DFT results

LMBJ run on C4H8N3O4P (P1), at 4.5 GPa (remark: doubtful) finished: electron band mass = 2.73 m_e
r2SCAN+D3(BJ) run on CS14 (R-3m), -1.5% biaxial strain in the (0001) plane finished: electron band mass = 0.58 m_e
HSE run on LiAgPb2S3 (Cm) finished: electron band mass = 0.30 m_e
rev-vdW-DF2 run on demicheleite-(Cl) (bismuth sulfide chloride) finished: electron band mass = 0.76 m_e
TM run on Ba2Y2O5 (P4/mmm) finished: electron band mass = 0.72 m_e
r2SCAN+D3(BJ) run on Si2HCl5 (P21/c), [001] axis strained uniaxially by +2.4% (remark: doubtful) finished: electron band mass = 2.24 m_e
GGA-PBEsol run on scandium orthophosphate (Cmcm) finished: electron band mass = 1.25 m_e
HISS run on Bi2OS2 (P4/nmm) finished: electron band mass = 0.20 m_e
GGA-PBEsol run on wurtzite lithium bromide (P63mc), external pressure of 4.5 GPa finished: electron band mass = 0.38 m_e
MGGAC run on NaNbSe2 (P-6m2) finished: electron band mass = 0.55 m_e
r²SCAN run on Ca2MnO3 (Immm) (remark: doubtful) finished: electron band mass = 1.03 m_e
GGA-PBEsol run on YAuSnS3 (Cmcm), +1.5% biaxial strain parallel to (001), zero out-of-plane strain (remark: doubtful) finished: electron band mass = 0.41 m_e
r²SCAN run on ferroelectric lithium metatantalate (remark: doubtful) finished: electron band mass = 1.07 m_e
HSE run on NbSe2Cl2, nanosheet, ΔL/L_0 = +2% along the in-plane direction orthogonal to a shortest lattice vector, other dimensions clamped finished: electron band mass = 1.40 m_e
DFT-LDA run on K2BiSbO4 (C2) finished: electron band mass = 0.65 m_e
mBJ run on CsIO3 (R3m), -2.4% biaxial strain in the (0001) plane finished: electron band mass = 0.59 m_e
optB88-vdW run on Cs2InBiI6 (R3), +2.25% shear strain between [1-100] and [0001] (remark: doubtful: the cells may differ in a second way, such as a distortion that only some of them made, so their differences needn't come from the stated change) finished: electron band mass = 0.11 m_e
r2SCAN+rVV10 run on R-Nb2O5 (C2/m), -0.75% biaxial strain in the (100) plane finished: electron band mass = 0.61 m_e; vs measured: unstrained Nb2O5 (phase not stated): electron mass 3 m_e (density-of-states)
OFR2 run on IrAsS (Pmn21) finished: electron band mass = 0.53 m_e
HSE run on Cs2NaYbI6 (Fm-3m) finished: electron band mass = 0.90 m_e
TASK run on C12H12N2Te2 (P-1), external pressure of 8 GPa finished: electron band mass = 0.69 m_e
r²SCAN run on germanium(IV) sulfide (P21/c) finished: electron band mass = 1.18 m_e
rVV10 run on C26H12S8 (P-1) (remark: doubtful) finished: electron band mass = 3.06 m_e
r2SCAN+D3(BJ) run on C10H8Br2F2N2Pt (P-1), external pressure of 0.5 GPa finished: electron band mass = 1.75 m_e